Task: estimate the transition-state theory on r²SCAN+rVV10 result for the reaction O-H* + Hf(OtBu)4 → O-Hf(OtBu)3* + tBuOH (Hf(OtBu)4 = tetrakis(tert-butoxo)hafnium) at a full inhibitor layer of (dimethylamino)trimethylsilane (bound by SiMe3(NMe2) + H* → SiC3H9* + C2H7N; 2.8 per nm²), less one molecule per cell, on OH-terminated amorphous SiO2 (4.1 OH nm⁻²) (surface cell area 1.45 nm², p = 10 Pa) (remark: not checked against measurements; one patch of a glass that a learned potential made; the slab has a lower form; with estimated vibrations).
Answer: log10 of the net rate per site in s⁻¹, ignoring competing reactions (150 °C) -2.8, log10 of the net rate per site in s⁻¹, ignoring competing reactions (250 °C) -3.5 and log10 of the net rate per site in s⁻¹, ignoring competing reactions (350 °C) -3.9